DFT results

Crystal  Case  Method  Remark  Result
a-Al2O3 (7.2 OH/nm²)  reaction [C4H9O3P]H* + MoOCl4 → [C4H9O3P]MoOCl3* + HCl at a full inhibitor layer of butylphosphonic acid (bound by BuPO3H2 + OH* → PC4H10O3* + H2O; 5.4 per nm²), less one molecule per cell,, 1.11 nm² supercell  r²SCAN+rVV10  not checked against measurements; one patch of a glass that a learned potential made; the reference layer relaxed to a lower form; the slab has a lower form  apparent barrier (transition state vs. separated reactants) 0.27 eV; activation barrier relative to the adsorbed state 1.27 eV
gaseous AlH3(PH3)  name: trihydrido(phosphine)aluminium  binary-encounter-Bethe (BEB) theory on Hartree-Fock orbitals with an ωB97M-V threshold  not checked against measurements  Maxwellian electron-impact ionization rate coefficient at T_e = 2 eV 3.5e-16 m³/s; Maxwellian electron-impact ionization rate coefficient at T_e = 3 eV 2.8e-15 m³/s; Maxwellian electron-impact ionization rate coefficient at T_e = 5 eV 1.7e-14 m³/s; Maxwellian electron-impact ionization rate coefficient at T_e = 10 eV 7.9e-14 m³/s
amorphous InGaZnO4 generated with a cooling rate of 270 K/ps  Ga atom (neighbours O at 1.81, 1.85 and 1.99 Å; H at 1.55 Å; nearest metal Zn at 2.70 Å; 1.55 Å from the defect) at interstitial H (charge -1; as H on metal; nearest metals Ga at 1.6 Å, Zn at 3.0 Å, In at 3.0 Å, Zn at 3.1 Å and Ga at 3.2 Å)  DFT-r2SCAN  such values missed their lab check; a learned potential made the glass; usually not the lowest form at this charge; includes a lasting rearrangement of the glass  gallium-71 quadrupolar coupling C_Q 33.7 MHz; η_Q 0.68
isolated system of one neutral lithium atom and one neutral scandium atom  screened-to-unscreened ratio of the internuclear potential, for the lowest state found  scalar-relativistic r²SCAN  not checked against measurements  ratio of the interatomic potential to the unscreened nuclear Coulomb repulsion at 0.3 Å 0.225; ratio of the interatomic potential to the unscreened nuclear Coulomb repulsion at 0.35 Å 0.183; ratio of the interatomic potential to the unscreened nuclear Coulomb repulsion at 0.4 Å 0.149; ratio of the interatomic potential to the unscreened nuclear Coulomb repulsion at 0.45 Å 0.123; ratio of the interatomic potential to the unscreened nuclear Coulomb repulsion at 0.5 Å 0.104; ratio of the interatomic potential to the unscreened nuclear Coulomb repulsion at 0.6 Å 0.0768